Calculated properties

compound & space group & case & method & result \\
\hline
monoclinic Al$_2$B$_4$As$_3$PSb$_2$ & Cm, no. 8 & +1.5% uniaxial strain parallel to [010] & TPSS & calculated lowest direct bandgap 0.485 eV \\
PtSeTe & P63mc & - & rev-vdW-DF2 & formation energy -0.1 eV atom⁻¹ \\